Calculated properties

compound  functional  result
In for Ge in plane 2 (site 3, with 2 Ge and 2 Si as neighbours) at a contact of amorphous Ti0.50(Si,Ge)0.50 on Si0.5Ge0.5, sample 3  r²SCAN (our DFT code, unrelaxed, spin orbit: False)  segregation energy ΔE_seg vs. bulk -0.644 eV; change in electron barrier height (ΔΦB,n) 0.224 eV
Σ = 3 (111) boundary in cobalt with boron occupying interstice 1 (9-fold cell)  PET-OMATPES (a learned potential)  per-defect segregation energy -0.447 eV; γGB -0.0227 J m⁻²; excess volume 0.0373 Å
O adsorbed on monolayer Al on Re(0001)  the mean of r²SCAN and BEEF-vdW  Ead of O at 1/4 ML coverage -4.58 eV; adsorption energy of oxygen on increasing the coverage from 1/4 to 1/2 ML -4.27 eV; O adsorption energy (θ = 1/2 → 1 ML) -4.75 eV; Φ(1/4 ML) − Φ(clean) 0.46 eV; ν⊥(O) at 1/4 ML 473 1/cm; energy change on swapping the surface and subsurface layers under oxygen 1.1 eV atom⁻¹
Σ17(530) GB in Cu with S occupying interstitial position 1  r²SCAN (CP2K, on a learned potential's structure)  specific resistance 0.4947 fΩ m²
substitutional tin impurity at the amorphous-Ti0.50Si0.50-on-Si contact (sample 16, atomic plane 2, Si site 4, first shell of 3 Ti and 3 Si)  r2SCAN meta-GGA  dopant-induced volume change ΔV 9.88 Å3; residual energy (dopant removed) -0.00014 eV; absolute residual ΔV after dopant removal 0.17 Å3
(10-12) Ru GB with O solute in interstitial void 1  r2SCAN meta-GGA  per-defect segregation energy -2.07 eV; γGB -0.933 J m⁻²; excess volume 0.511 Å; specific resistance 0.7486 fΩ m²
S for Ge in the film (site 8, with 4 Ti and 2 Ge as neighbours) at a contact of amorphous Ti0.50(Si,Ge)0.50 on Si0.5Ge0.5, wide sample 3  r²SCAN (VASP, relaxed)  segregation energy ΔE_seg vs. bulk -3.47 eV; change in electron barrier height (ΔΦB,n) 0.00863 eV; dopant-induced volume change ΔV 1.95 Å3
O/Rh_2ML/Ru(0001) (-2% strain)  PET-MAD (a learned potential)  Ead of O at 1/4 ML coverage -2.86 eV; adsorption energy of oxygen on increasing the coverage from 1/4 to 1/2 ML -2.38 eV; O adsorption energy (θ = 1/2 → 1 ML) -1.10 eV; ν⊥(O) at 1/4 ML 526 1/cm
In in a void of the film (site 1, with 3 Ti and 7 Si as neighbours) at a contact of amorphous Ti0.50Si0.50 on Si, sample 7  r²SCAN (VASP, relaxed, spin orbit: False)  segregation energy ΔE_seg vs. bulk -1.41 eV; change in electron barrier height (ΔΦB,n) 0.0517 eV; dopant-induced volume change ΔV 9.38 Å3
O* on Pd_ML/Ru(0001) after O2 exposure (1000 L, T = 450 K)  PET-MAD (a learned potential)  differential O adsorption energy at the final coverage -1.04 eV; mean adsorption energy of oxygen -1.44 eV
Σ5(310) grain boundary in Cu with a vacancy at the tight site  r²SCAN (our DFT code, on a learned potential's structure)  specific resistance 0.1636 fΩ m²
a (10-15) grain boundary in Ru with S in hole 1 and S for its roomy atom  PET-MAD (a learned potential)  per-defect segregation energy -0.873 eV; γGB 0.827 J m⁻²; excess volume 0.928 Å
formation of H3Sn–AlF–PH2 from AlF and H3Sn–PH2 by insertion  HSE06 (PySCF)  prereactive complex binding energy 9.75 kJ mol⁻¹; insertion activation energy ΔE‡ 54.41 kJ mol⁻¹; reaction energy ΔE -107.24 kJ mol⁻¹
a-Ti0.50Ge0.50/Ge (contact sample 1, dopant: S_Ge, plane 2, site 1, NN: 4 Ge)  r²SCAN (VASP, relaxed)  segregation energy ΔE_seg vs. bulk -0.907 eV; change in electron barrier height (ΔΦB,n) -0.323 eV; dopant-induced volume change ΔV -0.108 Å3
Σ3 (110) twist boundary in molybdenum with sulfur replacing the host atom at the compressed site  LDA (SIESTA, unrelaxed, basis: double-ζ polarised)  specific resistance 0.9652 fΩ m²
Σ3(112) boundary in molybdenum with O occupying interstitial void 1 and S substituting for Mo at the compressed site  PET-MAD (a learned potential)  per-defect segregation energy -1.69 eV; excess volume 1.60 Å
substitutional P on Ge site 3 (4 Ti, 2 Ge and 1 Si neighbors) in the amorphous Ti0.50(Si,Ge)0.50 contact film on Si0.5Ge0.5 (sample 4)  a tunnelling model on HSE06 (our DFT code, unrelaxed)  base-10 logarithm of the contact resistivity in Ω·cm² -8.84
Ga substituting for Ge in plane 4 (site 3, 2 Ge and 2 Si neighbors) at the a-Ti0.50(Si,Ge)0.50/Si0.5Ge0.5 interface, sample 1  HSE06 + spin-orbit coupling  segregation energy ΔE_seg vs. bulk -0.408 eV; change in electron barrier height (ΔΦB,n) 0.874 eV
Se_Si on the film side of the a-Ti0.62(Si,Ge)0.38/Si0.5Ge0.5 interface (sample 3, site 1, coordination: 4 Ti + 3 Ge)  r²SCAN (VASP, relaxed)  segregation energy ΔE_seg vs. bulk -2.36 eV; change in electron barrier height (ΔΦB,n) -0.0603 eV; dopant-induced volume change ΔV 3.14 Å3
a-Ti0.50Si0.50/Si (contact sample 1, dopant: Ga_Si, plane 5, site 1, NN: 4 Si)  a tunnelling model on HSE06 + spin-orbit coupling  base-10 logarithm of the contact resistivity in Ω·cm² -9.19
chemisorbed oxygen on Fe(110) with -4.8% lattice strain  PET-MAD (a learned potential)  Ead of O at 1/4 ML coverage -4.36 eV; adsorption energy of oxygen on increasing the coverage from 1/4 to 1/2 ML -2.98 eV; O adsorption energy (θ = 1/2 → 1 ML) -1.83 eV; ν⊥(O) at 1/4 ML 620 1/cm
chemisorbed oxygen on two monolayers of Al on V(110) at -0.5% strain  PET-MAD (a learned potential)  Ead of O at 1/4 ML coverage -5.46 eV; adsorption energy of oxygen on increasing the coverage from 1/4 to 1/2 ML -5.18 eV; O adsorption energy (θ = 1/2 → 1 ML) -5.56 eV; ν⊥(O) at 1/4 ML 463 1/cm
(11-21) grain boundary in Ru with C at interstitial sites 1 and 2  PET-MAD (a learned potential)  per-defect segregation energy -0.11 eV; γGB 0.512 J m⁻²; excess volume 0.545 Å
Ge hopping along Si¹⁺-O-Sn(for Si⁴⁺) at a Si(110)/SiO2 interface, model D (across 16: Si-O-Si 140°)  PET-MAD (a learned potential)  E_form vs. the atom in crystalline Si 3.17 eV; total-energy change for the migration step 0.148 eV
B_Si in the film at the a-Ti0.33(Si,Ge)0.67/Si0.5Ge0.5 interface (sample 3, site 10, neighbors: 5 Ti, 2 Ge, 2 Si)  r²SCAN (VASP, relaxed)  segregation energy ΔE_seg vs. bulk -0.302 eV; change in electron barrier height (ΔΦB,n) 0.0024 eV; dopant-induced volume change ΔV -5.32 Å3
clean Σ9(114) boundary in molybdenum  LDA (SIESTA, on a learned potential's structure, single-ζ)  specific resistance 0.8016 fΩ m²
P_i in the a-Ti0.50Si0.50 layer of a contact to Si (site 3, coordination 4 Ti + 4 Si, sample 17)  HSE06 + spin-orbit coupling  segregation energy ΔE_seg vs. bulk -0.844 eV; change in electron barrier height (ΔΦB,n) 0.0227 eV
Σ17(530) grain boundary in W with Cl at interstitial site 1, P at interstitial site 3 and a vacancy at the tight site  PET-MAD (a learned potential)  per-defect segregation energy -2.68 eV; γGB -0.202 J m⁻²; excess volume 1.33 Å
a (11-21) grain boundary in Ru with its roomy atom taken out and its tight atom taken out, in a 2-fold cell  PET-MAD (a learned potential)  per-defect segregation energy -0.265 eV; γGB 2.20 J m⁻²; excess volume 0.439 Å
O2 on Pd(111) precovered with 1/4 ML O  r²SCAN (VASP)  O2 dissociation barrier 0.52 eV; energy change on dissociative chemisorption of O2 -1.33 eV; work function before O2 adsorption 5.78 eV
Si migration along O-Si⁴⁺-O at the Si(001)/SiO2 interface (model A, around site 29, Si-O-Si angles 148° and 165°)  HSE06 hybrid DFT  E_form vs. the atom in crystalline Si 3.35 eV; total-energy change for the migration step 1.43 eV
formation of H3Si–SiHCl–NH2 from SiHCl and H3Si–NH2 by insertion  OrbMol (a learned potential, on PBE0 structures)  prereactive complex binding energy 85.95 kJ mol⁻¹; insertion activation energy ΔE‡ -20.91 kJ mol⁻¹; reaction energy ΔE -193.26 kJ mol⁻¹